Calculated properties

Crystal	Space group	Method	Remark	Result	experiment
ordered Mg0.75Zn0.25S0.75Te0.25	Pm	DFT-r2SCAN	-	theoretical density 3.104 g/cc; avg. NN distance rNN 2.434 Å; cell length a 6.613 Å; b-axis lattice constant 4.128 Å; unit-cell edge length c 7.095 Å; cell angle beta (conventional cell) 90.50 degrees	-
NbVRh4Sn2	Cmmm	DFT-r2SCAN	not the ground state	theoretical density 10.47 g/cc; avg. NN distance rNN 2.769 Å; cell length a 5.830 Å; b-axis lattice constant 7.413 Å; unit-cell edge length c 5.817 Å; average distance d_avg from V to the 12 nearest atoms 2.819 Å	-
Ta6NiPt	Pm-3	DFT-r2SCAN	-	theoretical density 16.60 g/cc; avg. NN distance rNN 2.625 Å; cell length a 5.117 Å; average distance d_avg from Pt to the 12 nearest atoms 2.863 Å; average distance d_avg from Ni to the 12 nearest atoms 2.858 Å	-
Ru2ZnAl3	Cmmm	DFT-r2SCAN	-	theoretical density 7.125 g/cc; avg. NN distance rNN 2.560 Å; cell length a 4.172 Å; b-axis lattice constant 12.66 Å; unit-cell edge length c 3.075 Å; average of the 14 shortest interatomic distances from the Zn site 2.784 Å	-
Ir4SbAs3Te4	Cm	DFT-PBEsol	-	theoretical density 10.74 g/cc; avg. NN distance rNN 2.535 Å; cell length a 10.17 Å; b-axis lattice constant 7.924 Å; unit-cell edge length c 7.993 Å; cell angle beta (conventional cell) 128.7 degrees	-
LaRu2Cu2C	P4/mmm	DFT-r2SCAN	-	theoretical density 8.716 g/cc; avg. NN distance rNN 2.279 Å; cell length a 4.051 Å; unit-cell edge length c 5.573 Å; average of the 5 shortest interatomic distances from the Cu site 2.538 Å	-
CuBSSe	I212121	DFT-r2SCAN	-	theoretical density 4.995 g/cc; avg. NN distance rNN 2.067 Å; cell length a 5.033 Å; b-axis lattice constant 5.236 Å; unit-cell edge length c 9.354 Å; average of the 4 shortest interatomic distances from the B site 2.017 Å	-
Zr2Sn3S10	P-3m1	r2SCAN+D3(BJ)	-	theoretical density 4.160 g/cc; avg. NN distance rNN 2.567 Å; cell length a 3.665 Å; unit-cell edge length c 29.49 Å; average of the 6 shortest interatomic distances from the Zr site 2.562 Å	-
BiAsOS2	Ima2	DFT-PBEsol	-	theoretical density 6.371 g/cc; avg. NN distance rNN 2.291 Å; cell length a 5.361 Å; b-axis lattice constant 6.912 Å; unit-cell edge length c 10.24 Å	-
ZnSnSbP	Cc	DFT-r2SCAN	-	theoretical density 5.240 g/cc; avg. NN distance rNN 2.487 Å; cell length a 8.465 Å; b-axis lattice constant 8.471 Å; unit-cell edge length c 7.298 Å; cell angle beta (conventional cell) 125.3 degrees	-
BeCd2Se3	Cc	DFT-r2SCAN	-	theoretical density 5.376 g/cc; avg. NN distance rNN 2.378 Å; cell length a 7.052 Å; b-axis lattice constant 12.43 Å; unit-cell edge length c 6.978 Å; cell angle beta (conventional cell) 108.0 degrees	-
SbAu3	Pmmn	DFT-PBEsol	-	theoretical density 15.27 g/cc; avg. NN distance rNN 2.853 Å; cell length a 4.496 Å; b-axis lattice constant 5.782 Å; unit-cell edge length c 5.960 Å; average of the 12 shortest interatomic distances from the Sb site 3.098 Å	-
LaGa6Zn	P4/mmm	DFT-r2SCAN	-	theoretical density 6.659 g/cc; avg. NN distance rNN 2.650 Å; cell length a 4.551 Å; unit-cell edge length c 7.495 Å; average of the 8 shortest interatomic distances from the Zn site 2.619 Å	-
ZrWS2Te2	P3m1	r2SCAN+rVV10	-	theoretical density 6.878 g/cc; avg. NN distance rNN 2.602 Å; cell length a 3.533 Å; unit-cell edge length c 13.27 Å; average of the 6 shortest interatomic distances from the W site 2.609 Å	-
Zr2Mo2C3	R-3m	DFT-r2SCAN	-	theoretical density 7.655 g/cc; avg. NN distance rNN 2.193 Å; cell length a 3.187 Å; unit-cell edge length c 30.37 Å; average of the 3 shortest interatomic distances from the Mo site 2.120 Å	-
HfNiAg	I4mm	DFT-r2SCAN	-	theoretical density 11.82 g/cc; avg. NN distance rNN 2.685 Å; cell length a 3.326 Å; unit-cell edge length c 8.765 Å; average of the 10 shortest interatomic distances from the Ni site 2.782 Å	-
Ti6InSn	P-6m2	DFT-r2SCAN	-	theoretical density 6.040 g/cc; avg. NN distance rNN 2.920 Å; cell length a 5.893 Å; unit-cell edge length c 4.761 Å; average of the 12 shortest interatomic distances from the Sn site 2.939 Å	-
Ta2CdCl6	C2/m	rVV10	-	theoretical density 5.262 g/cc; avg. NN distance rNN 2.546 Å; cell length a 13.30 Å; b-axis lattice constant 3.220 Å; unit-cell edge length c 10.13 Å; cell angle beta (conventional cell) 91.12 degrees	-
Ti2ZnPb	P4/mmm	DFT-r2SCAN	-	theoretical density 8.629 g/cc; avg. NN distance rNN 2.902 Å; cell length a 4.104 Å; unit-cell edge length c 4.208 Å; average of the 12 shortest interatomic distances from the Pb site 2.927 Å	-
AuAs	Imma	DFT-PBEsol	-	theoretical density 11.45 g/cc; avg. NN distance rNN 2.526 Å; cell length a 3.628 Å; b-axis lattice constant 10.30 Å; average of the 4 shortest interatomic distances from the As site 2.526 Å	-
CoBiTe	Pmn21	DFT-r2SCAN	-	theoretical density 9.826 g/cc; avg. NN distance rNN 2.566 Å; cell length a 3.910 Å; b-axis lattice constant 5.383 Å; unit-cell edge length c 6.351 Å; average of the 6 shortest interatomic distances from the Co site 2.603 Å	-
SrBiSe3	C2/m	DFT-HSE06	-	theoretical density 5.258 g/cc; avg. NN distance rNN 2.746 Å; cell length a 15.85 Å; b-axis lattice constant 5.617 Å; unit-cell edge length c 8.107 Å; cell angle beta (conventional cell) 110.9 degrees	-
ScInCdSe3	Cmcm	DFT-PBEsol	-	theoretical density 5.724 g/cc; avg. NN distance rNN 2.693 Å; cell length a 3.986 Å; b-axis lattice constant 14.02 Å; unit-cell edge length c 10.57 Å; average of the 4 shortest interatomic distances from the Cd site 2.604 Å	-
Ni3Pd3In2Sn4	Imm2	DFT-r2SCAN	-	theoretical density 8.838 g/cc; avg. NN distance rNN 2.641 Å; cell length a 8.689 Å; b-axis lattice constant 9.446 Å; unit-cell edge length c 5.493 Å; average distance d_avg from Ni to the 10 nearest atoms 2.701 Å	-
Sn4TeS5	Cm	rVV10	-	theoretical density 4.876 g/cc; avg. NN distance rNN 2.720 Å; cell length a 19.98 Å; b-axis lattice constant 4.005 Å; unit-cell edge length c 6.908 Å; cell angle beta (conventional cell) 110.0 degrees	-
MgHfFe4	F-43m	DFT-r2SCAN	-	theoretical density 8.328 g/cc; avg. NN distance rNN 2.597 Å; cell length a 6.979 Å; average of the 16 shortest interatomic distances from the Hf site 2.924 Å	-
AuCuIn2Se4	I-4	DFT-r2SCAN	-	theoretical density 6.422 g/cc; avg. NN distance rNN 2.495 Å; cell length a 5.919 Å; unit-cell edge length c 11.90 Å; average of the 4 shortest interatomic distances from the Se site 2.570 Å	-
TiPt5P	P4/mmm	DFT-r2SCAN	-	theoretical density 16.46 g/cc; avg. NN distance rNN 2.546 Å; cell length a 3.931 Å; unit-cell edge length c 6.884 Å; average of the 12 shortest interatomic distances from the Ti site 2.784 Å	-
CaSiO3	P212121	DFT-r2SCAN	-	theoretical density 2.862 g/cc; avg. NN distance rNN 1.738 Å; cell length a 4.307 Å; b-axis lattice constant 5.354 Å; unit-cell edge length c 11.69 Å; average of the 7 shortest interatomic distances from the Ca site 2.542 Å	CaSiO3 (phase not stated): density = 2.9 g/cm³
W2SeSTe2	Pm	r2SCAN+rVV10	-	theoretical density 9.028 g/cc; avg. NN distance rNN 2.538 Å; cell length a 5.857 Å; b-axis lattice constant 3.383 Å; unit-cell edge length c 13.75 Å; cell angle beta (conventional cell) 97.72 degrees	-
Cu2TiSTe2	C2/m	DFT-r2SCAN	-	theoretical density 5.836 g/cc; avg. NN distance rNN 2.444 Å; cell length a 19.11 Å; b-axis lattice constant 3.892 Å; unit-cell edge length c 7.133 Å; cell angle beta (conventional cell) 97.36 degrees	-
Ca2SbI	R-3m	DFT-PBEsol	-	theoretical density 4.099 g/cc; avg. NN distance rNN 3.140 Å; cell length a 4.563 Å; unit-cell edge length c 22.16 Å; average of the 6 shortest interatomic distances from the Sb site 3.054 Å	-